First-principles data

r2SCAN+rVV10 gives NHS2O4F2 in P21 a bulk elastic modulus of 15 GPa.
r2SCAN+rVV10 gives AgPaCl6 in C2/m a N_v at 300 K of 1.6e+20 cm^-3 and an energy separation ΔE to the next valence band of 0.60 eV.
DFT (r2SCAN) gives Y5Al3 in I4/mcm a colour parameter L* of 77, a color coordinate a* of 2, a CIE 1976 b* coordinate of 4 and a chroma C* of 4.
DFT (r2SCAN) gives NiAu2Zn in P4mm a V/N of 14.6 Å³ per atom.
DFT (r2SCAN) gives Ti4WIr in P-3m1 (remark: metallic, and in good metals electrons carry most of the heat) a ratio of bulk to shear moduli (K/G) of 2.76, a speed of longitudinal sound waves of 5.17 km/s, a transverse sound velocity of 2.56 km/s, a mean acoustic wave velocity of 2.87 km/s, a Debye temperature θ_D of 341 K and a minimum lattice thermal conductivity κ_min of 0.91 W/(m·K).
r2SCAN+rVV10 predicts that CsScGeTe3 in P21/m has a 5p-projected electron count per Cs site in the occupied bands of 6.0, an occupied Cs 5p band center relative to the valence band maximum of -9.04 eV, a 3d-projected electron count per Sc site in the occupied bands of 1.7, an occupied Sc 3d band center relative to the valence band maximum of -2.09 eV, a 4s-projected electron count per Ge site in the occupied bands of 1.7 and an occupied Ge 4s band center relative to the valence band maximum of -7.72 eV.
DFT (r2SCAN) predicts that Ti4Co3 in R-3 has a volume magnetization μ_0M of 0.10 T and an electron spin polarisation at ε_F of 72 %.
DFT (r2SCAN) gives Ag2IrCl2F4 in P-1 a Curie-Weiss temperature θ_CW of 1.3 K.